Within rev-vdW-DF2, NbBr on Si-terminated NbSi$_{2}$(10$\bar{1}$2) is found to have a d$_{min}$(Nb–Si), adsorbate Nb to surface Si of 2.55 Å, a nearest-neighbour distance from adsorbate Nb to surface Nb of 3.20 Å and an internal Nb-Br bond length of the adsorbate of 2.46 Å.